First-principles data

the reaction Rh(hfac)(CO)2* → Rh(CO)2* + hfac* on Rh(211) precovered with 1.1 hfac per nm², 1.78 nm² cell, hfac: hexafluoroacetylacetonate | rev-vdW-DF2 (remark: DFT didn't follow the whole path) | rhodium-oxygen distance in the activated complex (bond being broken) 3.63 Å | TS imaginary mode frequency with a frozen slab (absolute value) 49 cm^-1 | net atomic Bader charges summed over the adsorbate in the transition state -0.94 e | E$_{ZPE}$(TS) − E$_{ZPE}$(IS) -0.04 eV
TiSi2 (Fddd), free-standing 1.24 nm thick (111) film, with a the shortest axis and c the longest, 20 atomic layers, both faces Si-terminated and cut 0.28 Å above the next Si layer, with 4.4 N atoms/nm² adsorbed in an ordered layer on the top face, 300 K, current along [1-10] | r2SCAN (remark: not checked against measurements) | Sharvin conductance per unit width with E$_F$ shifted by -0.2 eV 6.97 G₀/nm | Sharvin conductance per unit width with E$_F$ shifted by -0.1 eV 6.81 G₀/nm | Sharvin conductance per unit width with E$_F$ shifted by +0.1 eV 6.11 G₀/nm | Sharvin conductance per unit width with E$_F$ shifted by +0.2 eV 6.15 G₀/nm
sinoite (disilicon dinitride oxide), Al interstitial defect, in the most stable geometry along its diffusion pathway | r2SCAN (remark: not checked against measurements) | V$_{rel}$ (q = +3, E$_F$ = VBM) -26.6 Å3 | defect relaxation volume in charge state +3 at E$_F$ = E$_{CBM}$ 5.4 Å3
amorphous In-Zn oxide (In:Zn = 1:1), O atom (bonded to 4 Zn at 1.91 to 2.09 Å), defect-free, quenched sample 7 | HSE06 on r2SCAN geometries (remark: such values missed their lab check; a learned potential made the glass; the sign means little, as η is near 1) | ¹⁷O quadrupolar coupling constant C_Q -2.21 MHz
amorphous In-Ga oxide (In:Ga = 1:5), O atom (bonded to 2 In and 1 Ga; 3.21 Å from the defect) at an O vacancy holding one H (charge -1; as H on metal; the missing O was bonded to 1 In and 2 Ga; nearest metals In at 1.8 Å, Ga at 2.0 Å, Ga at 2.2 Å, Ga at 3.3 Å and Ga at 3.5 Å) | r2SCAN (remark: not checked against measurements; a learned potential made the glass; metals trap two of the electrons, and in HSE06 such forms are almost never as stable as charge +1; without the cell's charged background, about 0.2 eV higher per unit of positive charge; with the core hole its sign may differ) | initial-state ΔBE(O 1s) vs. the O mean in the defect-free film -0.59 eV | change in the atom's initial-state O 1s binding energy on introducing the defect -0.14 eV
reaction Hf(CH3)(NH2)Cp2* → Hf(CH3)Cp2* + NH2* on Hf/N-terminated HfN(100) | harmonic transition-state theory on RPBE//rev-vdW-DF2 | log10 of the forward rate coefficient in s⁻¹ at 200 °C 4.7 | log10 of the forward rate coefficient in s⁻¹ at 300 °C 6.2 | log10 of the forward rate coefficient in s⁻¹ at 400 °C 7.3 | log10 k$_b$ (s⁻¹ per site, unit coverages) at 300 °C 10.4
reaction Ru(acac)2(CO)2* + O* → Ru(acac)2(CO)* + CO2* on Ru(10-15) precovered with 5.9 O per nm², 1.69 nm² cell, acac: acetylacetonate | optB88-vdW//rev-vdW-DF2 (remark: the same calculation in rev-vdW-DF2 missed its lab check on clean surfaces' barriers; the layer rearranges into a higher form than its reference, and a lower one may exist; the search may have missed a lower arrangement of the layer; the barrier may be too low, as DFT didn't follow the whole path; DFT didn't follow the whole path) | E$_{TS}$ − E$_{IS}$, with the reactants adsorbed separately as the initial state 1.67 eV
amorphous Ga-Zn oxide (Ga:Zn = 1:2), O atom (bonded to 2 Ga and 2 Zn; to 2 Ga and 1 Zn without the defect; 3.93 Å from the defect) at interstitial H (charge -1; as a hydroxyl; nearest metals Ga at 2.4 Å, Zn at 2.5 Å, Zn at 2.5 Å, Zn at 2.7 Å and Zn at 2.7 Å) | HSE06 on r2SCAN geometries (remark: such values missed their lab check; a learned potential made the glass; metals trap two of the electrons, and in HSE06 such forms are almost never as stable as charge +1; includes a lasting rearrangement of the glass) | ¹⁷O quadrupolar coupling constant C_Q 3.08 MHz
wurtzite beryllium monoxide (P6$_3$mc, hexagonal), complex of a vacant O site and Li at the Be position, ground-state configuration in each charge state | HSE06 (remark: not checked against measurements) | V$_{rel}$ (q = -1, E$_F$ = VBM) 2.4 Å3 | defect relaxation volume in charge state -1 at E$_F$ = E$_{CBM}$ -5.6 Å3 | strain derivative of the defect formation energy, dE_f/dε, for biaxial tension in the (001) plane, q = -1, E$_F$ at the VBM -126 meV/% | dE_f/dε for uniaxial stress ∥ [100] (ε > 0 in tension, q = -1, E$_F$ = E$_{VBM}$, min. over orientations) -52 meV/% | maximum strain derivative of the defect formation energy over orientations, uniaxial tension along [100], charge state -1, Fermi level at the VBM -39 meV/%
C_O-H complex near the a-HfO$_2$/a-InGa$_3$Zn$_2$O$_8$ interface, at a depth of 6.8 Å in amorphous InGa$_3$Zn$_2$O$_8$ from interface 2 | HISS (remark: one site in one model; one charge is only metastable; the glass itself may hold the carrier; includes a wider rearrangement of the stack; the same calculation in HSE06 missed its lab check) | thermodynamic charge-state transition energy (+1/0) measured from the valence band top of amorphous InGa$_3$Zn$_2$O$_8$ 4.07 eV
gold dialuminide (Fm-3m, cubic), one Br atom captured by the Al monovacancy, Br coordination: 4 Au + 6 Al, vacancy E$_f$ included, Br ref.: HBr with H$_2$ evolved, Al ref.: pure element | RPBE on rescaled r2SCAN geometries (remark: not checked against measurements) | solution energy E$_{sol}$ excluding zero-point energy 2.88 eV | ΔE$_{sol}$ (with r2SCAN ZPE correction) 2.88 eV
migration of N atoms through the bulk iridium lattice | r2SCAN+rVV10 (remark: the same calculation in r2SCAN missed its lab check) | energy difference between substitutional N and the most stable state of N there 0.97 eV | energy of interstitial N above the most favourable N configuration there 0.00 eV
NiCl$_2$(10-14) surface, reaction Ni(CH3COO)* + Cl* + CH3COOH(g) → Ni(CH3COO)2* + HCl(g) at a top Ni atom (originally bonded to 5 Cl), in-plane supercell area: 1.44 nm2 | RPBE//r2SCAN+rVV10 (remark: not checked against measurements) | reaction energy of ligand uptake 0.94 eV
β-gallium sesquioxide, complex of a vacant Ga site and Mg at the Ga position, on two Ga sites with 4 and 6 O neighbours (mean bond lengths 1.84 and 2.00 Å, respectively), total moment 1 μB at q = +1 and 2 μB at q = 0, metastable geometry at q = +1 and 0 | r2SCAN (remark: the same atoms are lower as another defect; may be a broken-symmetry spin state; one charge is never the lowest (negative U); the pair isn't bound at some charges; the carrier changes its orbital on the way; such barriers missed their lab check, and real ones can be far lower) | classical barrier for electron capture at charge state +1 (configuration-coordinate diagram) 0.97 eV
anatase titanium(IV) oxide, Mg at the Ti position, net spin moment: 2 μB for charge +2, 1 μB for charge +1 | DD-r2SCAN (remark: the same atoms are lower as another defect; the host also self-traps holes; from an extrapolated curve; such barriers missed their lab check, and real ones can be far lower) | height of the crossing point above the initial-state minimum in the configuration coordinate diagram, hole capture at q = +1 0.05 eV | E$_b$ (Marcus), hole capture, q = +1 0.06 eV
bare W(110), intact adsorbed tricarbonyl(1,3-cyclohexadiene)ruthenium, coverage 0.88 per nm² | r2SCAN on r2SCAN+rVV10 geometries (remark: partly dissociated, with a bond stretched by over 18%) | Φ (with adsorbate) 4.32 eV